DFT results

[LAK ΔSCF on r²SCAN geometries] amorphous multicomponent oxide with In, Ga and Zn cations in a mole ratio of 4:2:3, O atom (neighbours Zn at 1.94 Å (which has 4 O), Ga at 1.99 Å (5 O), In at 2.06 Å (5 O); 2.38 Å from the defect) at an O vacancy holding one H (charge -1; as H on metal; the missing O was bonded to 3 In and 1 Zn; nearest metals In at 2.2 Å, In at 2.2 Å, Zn at 2.3 Å, In at 2.3 Å and Ga at 3.2 Å) (remark: not checked against measurements; a learned potential made the glass; it may ionize in a larger cell; metals trap two of the electrons, and in HSE06 such forms are almost never as stable as charge +1; without the cell's charged background, about 0.2 eV higher per unit of positive charge): O 1s BE shift vs. mean O BE of the defect-free film = -0.79 eV
[r²SCAN ΔSCF] a-HfO2 between two TiN(001) contacts (5.2 extra O/nm²), N atom (bonded to 6 Ti at 2.08 to 2.33 Å; 3.0 Å from the defect's centre; 2.1 Å into the electrode from the electrode's outer plane) at O on N's site (4.3 Å into the electrode from the electrode's outer plane) in a stack (remark: atoms' shifts narrowly missed their lab check; one small model of the interface; the stack has a lower, rebuilt form): N 1s core-electron binding energy (CEBE) from the Fermi level, with one-line calibration to experiment = 397.00 eV, N 1s binding energy shift with respect to the average peak position within the electrode without the defect = -0.29 eV
[r²SCAN+rVV10//rev-vdW-DF2] scission of surface-bound Mo(CH2CHCHCH2)2(CH2CHCCH2) into surface-bound Mo(CH2CHCHCH2)2 and CH2CHCCH2 on Mo(110) (remark: the same calculation in rev-vdW-DF2 missed its lab check; only an estimate, as no saddle converged; further bonds break past the saddle): forward activation barrier from the adsorbed reactant = 0.44 eV
[PBEsol] HfO2 (hafnium oxide) in Pca21, As at an interstitial site, in the lowest-lying minimum on its diffusion path (remark: a rival form or path lies close; not checked against measurements): P_min (q = -1, E_F at VBM), lowest principal value of the elastic dipole tensor P_ij (P > 0 for expansion) = 19.8 eV, P_2 (principal elastic dipole components ordered P_1 ≤ P_2 ≤ P_3, positive = expansive), q = -1, E_F = E_VBM = 32.8 eV, highest elastic dipole principal value for the defect with charge -1, Fermi level at the top of the valence band (expansion positive) = 37.4 eV
[LAK on r²SCAN geometries] a-InZnO (In:Zn = 1:3), O atom (bonded to 2 In and 2 Zn at 2.09 to 2.17 Å), no defects, quench #1 (remark: such values missed their lab check; a learned potential made the glass): ¹⁷O NMR quadrupolar coupling parameter C_Q = 3.85 MHz
[PBE0-D3(BJ)] gas-phase reaction SiH(CH3)3 → Si(CH3)2 + CH4 (remark: not checked against measurements): ΔH_rxn at 298 K = 229.5 kJ mol⁻¹, reaction entropy change, ΔS_r, at 298 K and 1 bar = 157 J/(mol K)
[r²SCAN molecular dynamics] 1L-MoS2, one impact of a neutral 15 eV Ar atom, incident along the normal, on a line that passes 1.44 Å from S at the top and 1.89 Å from S at the top, slab at 0 K (remark: not checked against measurements; one trajectory, not a mean): number of substrate bonds left broken = 0.00
[RPBE//rev-vdW-DF2] reaction RhH(PF3)4(g) + Al(C2H5)3(g) → RhAl(s) + 4 PF3(g) + 3 C2H4(g) + 2 H2(g) (remark: this method missed its lab check, putting depositions too far uphill): reaction energy without zero-point or thermal corrections = 1.73 eV, ΔG at 200 °C with each gas at 1 bar = -3.59 eV, ΔG at 300 °C with each gas at 1 bar = -4.55 eV, ΔG at 400 °C with each gas at 1 bar = -5.50 eV
[CCSD(T)//ωB97X-D3(BJ)] RhF5 + SiH3F abstraction channel of the gas-phase RhF6 + SiH3 reaction (remark: the same calculation in ωB97M-V missed its lab check on transition metals' reaction enthalpies): heat of reaction ΔH at 298 K = -460.7 kJ mol⁻¹
[DD-r²SCAN] β-gallium oxide in C2/m, Cl–Li complex (Cl_O–Li_Ga), energetically preferred configuration in each charge state (remark: not checked against measurements): (0/+) level relative to the valence band maximum = 1.78 eV, pressure coefficient of ε(+1/0) − E_V = -10 meV/GPa, pressure coefficient of the depth of the (+1/0) charge transition level below the conduction band edge = 55 meV/GPa
[r²SCAN+rVV10] a-Si:H supercell of composition H12Si108 (hydrogen atomic fraction 10%), one HCl molecule (remark: not checked against measurements; a learned potential made the glass; for the intact gas, which may also react with the glass; may be too low, as a cell with no path isn't counted): median of E_TS − E_gas for permeation over 2 cells (TS: highest point of the easiest path through the glass, gas: free-gas reference state) = 2.39 eV, E_perm incl. ZPE (top of easiest path through the glass vs. free gas, median of 2 cells) = 2.45 eV, energy barrier for diffusion along the easiest path through the glass (highest point minus lowest-energy site, median of 2 supercells) = 2.21 eV, median ZPE-corrected diffusion barrier over 2 cells, from the most stable site to the highest point of the easiest path through the amorphous network = 2.25 eV
[r²SCAN molecular dynamics] clean (111)-oriented platinum surface, one impact of a neutral 6.8 eV Xe atom, impact at 45° to the surface normal on a slab at 0 K, incoming line at perpendicular distances of 0.97 and 1.34 Å from two uppermost Pt atoms, depth positive below the highest host atom and negative above (remark: one trajectory, not a mean): distance of the incident particle from the nearest target atom 129 fs into the simulation = 2.22 Å, distance of the incident particle from the nearest target atom 135 fs into the simulation = 2.23 Å, distance of the incident particle from the nearest target atom 193 fs into the simulation = 3.15 Å, distance of the incident particle from the nearest target atom 246.9 fs into the simulation = 3.47 Å, distance of the incident particle from the nearest target atom 273.8 fs into the simulation = 3.79 Å, distance of the incident particle from the nearest target atom 327.9 fs into the simulation = 4.69 Å